Simulation summary

- defect antifluorite Li6CoO4, Li-site Zn (site 2 of 2), substituted fraction x = 1/24: HSE unit-cell edge length a 6.567 angstrom, c-axis length 4.652 angstrom, doped-site bond distance d_avg, averaged over the 4 nearest neighbours 2.003 angstrom, ΔV/V (per-atom volumes) 3.036 %
- Cd2Hg3Se3Te2 in Cm, Cl substituting for Se (site 3 of 3), 1 in 9: r²SCAN (remark: doubtful) substitutional energy -0.38 eV